Calculated properties

According to TPSS, Ag1 Al1 O8 Se2 (C2/m, monoclinic) (under an applied pressure of 4 GPa) has a mean electron mass of 0.45 electron masses. According to DFT-PBEsol, Al3 Au1 Y3 Zn2 (P-62m, hexagonal) has a density of states within about 0.2 eV of the Fermi level of 0.475 states/eV per atom. At the DFT-PBEsol level, Pt2VTeSe5 (Cm) shows an energy of formation of -0.42 eV per atom. At the MN12-SX level, Br1 I3 Pb2 (P-3m1, trigonal) shows a mean electron mass of 0.61 electron masses. At the HSE06+D3(BJ) level, C16H8O3 (P212121) shows a mean electron mass of 2.12 electron masses. At the DFT-PBEsol level, Al2 Au1 Zn3 (R-3m, rhombohedral) (using the Mg2AuZn3 cell parameters) shows a density of states within about 0.2 eV of the Fermi level of 0.381 states/eV per atom. At the WC level, Al1 Cr1 O2 Zr6 (Amm2, orthorhombic) (under an applied pressure of 2 GPa) shows a density of states within about 0.2 eV of the Fermi level of 0.727 states/eV per atom. According to PBEsol+DMFT, Al1 Fe3 Sn2 (P6/mmm, hexagonal) has a computed band gap of 0.00 eV. At the DFT-r2SCAN level, As2 La4 Te1 W1 (P2/m, monoclinic) shows a density of 6.914 g/cm³, a mean distance to the nearest neighbour of 2.990 Å, a lattice constant a of 7.636 Å, a lattice constant b of 4.301 Å, a lattice constant c of 7.809 Å and a β of the conventional cell of 107.8 °. At the MACE-MPA-0+D3(BJ) (machine-learned potential) level, C1 O1 Se1 (R3m, rhombohedral) shows an elastic constant C11 of 10.46 GPa, an elastic constant C12 of 8.22 GPa, an elastic constant C13 of 5.16 GPa, an elastic constant C33 of 21.48 GPa and an elastic constant C44 of 1.61 GPa. According to DFT-r2SCAN, a 2D sheet of Pt3 S2 Se2 Te2 (strained +2% along both in-plane axes) has an ionization potential of 5.56 eV. At the r2SCAN+rVV10 level, Ti3C (Pnma) shows a density of states within about 0.4 eV of the Fermi level of 0.654 states/eV per atom.